Computed values

(2×1)-reconstructed Si(100) with each dimer capped by one OH and one H (OH groups all on the same side of the row), reaction O-H* + Hf(NEtMe)4 → O-Hf(NEtMe)3* + HNEtMe (Hf(NEtMe)4 = tetrakis(ethylmethylamido)hafnium), A = 1.18 nm², P = 10 Pa; transition-state theory on ωB97M-V//r²SCAN+rVV10 (remark: r2SCAN+rVV10 missed its lab check on sticking probabilities; an upper limit; no saddle was found); log10 of the reaction probability per collision (250 °C) 0.0